DFT results

H + YCl₃ → HCl + YCl₂ (abstraction, gas phase) by transition-state theory with Eckart tunneling on PW6B95-D3(BJ)//ωB97X-D3(BJ) (remark: not checked against measurements) -> log₁₀ of the rate coefficient in cm³ molecule⁻¹ s⁻¹ at 100 °C in the high-pressure limit -18.5, log₁₀ of the rate coefficient in cm³ molecule⁻¹ s⁻¹ at 200 °C in the high-pressure limit -16.2, log₁₀ of the rate coefficient in cm³ molecule⁻¹ s⁻¹ at 300 °C in the high-pressure limit -14.9, log₁₀ of the rate coefficient in cm³ molecule⁻¹ s⁻¹ at 400 °C in the high-pressure limit -14.1
amorphous In-Ga-Zn-O (In:Ga:Zn = 1:3:2), In atom (with a share of the trapped electrons; neighbours O at 2.10, 2.13, 2.21 and 2.39 Å; nearest metal In at 2.90 Å; 1.77 Å from the defect) at an O vacancy holding one H (charge -1; as H on metal; the missing O was bonded to 2 In and 1 Ga; nearest metals In at 1.4 Å, In at 1.8 Å, Ga at 2.3 Å, Zn at 3.4 Å and Zn at 3.4 Å) by r²SCAN (remark: a learned potential made the glass; metals trap two of the electrons, and in HSE06 such forms are almost never as stable as charge +1) -> increase in s-electron count within the atomic sphere relative to the same atom without the defect 0.07
monoclinic P21/c Hf₀.₅Zr₀.₅O₂ doped with 12.5% Ce on the cation sites, in-plane cell vectors of the polar phase's (111) plane scaled by +2% biaxial strain, own orientation of lowest energy, one special quasi-random Hf₁₄Zr₁₄Ce₄O₆₄ cell by GGA-PBEsol (remark: not checked against measurements) -> orientationally averaged static dielectric constant, clamped cell 23.0, static ε^S_33 in the film frame, long axis at ~55° and twofold axis at ~55° to the film normal, normal within the obtuse monoclinic angle 23.7, mean high-frequency relative permittivity 5.63, minimum principal value of the static relative permittivity tensor at fixed strain 20.0, middle principal static relative permittivity at fixed strain 23.8, greatest principal value of the static relative permittivity tensor at zero strain change 25.2
MoCl₅ on AlN(0001) with 75% of top Al sites capped by NH₂ and 25% by NH₃, 1.00 intact molecules per nm² by rev-vdW-DF2//r²SCAN+rVV10 (remark: not checked against measurements; the gap nearly closes, so it's sensitive to the cell and method; the slab has an unscreened polarization field; at best metastable, as a reacted form is lower in r2SCAN+rVV10) -> adsorption energy E_ads (negative = exothermic) -0.59 eV
InGaZnO4 (space group P2/m), Al on Ga's site next to Si on Ga's site, Ga and Zn ordered in rows, charge +1, C1 but nearly Cs symmetry, local vibrational mode: the 3rd highest of 6 by PBEsol at r²SCAN's lattice (remark: its lab check passed, but had no case like this) -> harmonic frequency ω 778 cm^-1
EI fragmentation NbI + e⁻ → I⁺ + Nb + 2e⁻ in the gas phase by B2GP-PLYP-D3(BJ)//ωB97X-D3(BJ) (remark: not checked against measurements; includes a large, rough spin-orbit shift) -> E_th (thermochemical, 0 K) 13.62 eV
reactant complex of the gas-phase reaction Hf(N(CH3)2)4 + cyclo[NHSiH2NHSiH2] → Hf(cyclo[NSiH2NHSiH2])(N(CH3)2)3 + HN(CH3)2, singlet; second reactant: a molecular model of a silazane ring of two Si; surface modeled: silicon nitride by ωB97X-D3(BJ) -> r(Hf–Si) for the extra bond linking the two reactants 2.85 Å, Hf-Si Mayer bond order (extra bond between the reactants) 0.20, r(Hf–H) for the extra bond linking the two reactants 2.37 Å, Hf-H Mayer bond order (extra bond between the reactants) 0.17, r(N–Si) for the extra bond linking the two reactants 1.96 Å, N-Si Mayer bond order (extra bond between the reactants) 0.70
oxygen vacancy in amorphous mixed In–Ga oxide, metal ratio In:Ga = 3:1, N = 180 atoms, sample 5 by HSE06 + transition-state theory with r²SCAN prefactors (remark: a learned potential made the glass; not checked against measurements; corrected for the glass's own relaxation) -> activation energy for defect diffusion (charge +2, 100–400 °C) 1.55 eV, log10 of the frequency factor D_0 for diffusion in cm²/s, charge +2, 100–400 °C -0.9
SiH₄ on Co/Si-terminated CoSi(100) with 8.5 preadsorbed Cl atoms/nm², surface cell area 1.17 nm² by RPBE//rev-vdW-DF2 (remark: the same calculation in rev-vdW-DF2 missed its lab check on clean surfaces; the surface itself rearranges) -> E_ads (negative if bound) 0.10 eV
the gas-phase dissociative electron attachment e⁻ + HfCl2(OEt) → HfCl(OEt)⁻ + Cl by PBE0-D3(BJ)//ωB97X-D3(BJ) (remark: not checked against measurements) -> E_th (thermochemical, 0 K) 4.48 eV
HCHO adsorbed on Sc/Si-terminated ScSi(010) (axes c < a < b) by rev-vdW-DF2 -> change in zero-point energy upon adsorption 0.03 eV, q_Bader(ads) -1.10 e, work function change upon adsorption at one adsorbate per 1.16 nm² 0.63 eV, highest harmonic wavenumber of the adsorbate 2673 cm^-1
F adatom on Si-terminated IrSi(011) (b < a < c setting) by rev-vdW-DF2 -> shortest F–Si bond length between adsorbate and surface 1.62 Å